| formula | system | functional | result |
|---|---|---|---|
| gas-phase proton-transfer reaction Al(CH3)2Cl + CH3OH → Al(CH3O)(CH3)Cl + CH4 | - | ωB97X-D3(BJ) | length of the newly formed Al–O bond in the first product 1.68 Å; Mayer bond order between the newly bonded Al and O atoms in the first product 1.20; Hirshfeld partial charge on the Al atom of the first product 0.61 e; d(H–C) of the new bond in the second product 1.10 Å; Mayer bond order of the second product's new hydrogen–carbon bond 1.00 |
| gaseous AlOBr⁺ | doublet, cation of: bromooxoaluminium | ωB97X-D3(BJ) | d(Al–O) 1.705 Å; d(Al–Br) 2.134 Å; ∠Br–Al–O 180 ° |